{"compound": "FeNbMoO6", "space_group": "P4_2nm, No. 102", "method": "DFT-HSE06", "electronic permittivity": 6.35, "refractive index": 2.52, "birefringence": 0.003, "reflectance below the gap": 0.187, "electronic polarisability [Å³ per formula unit]": 15.7}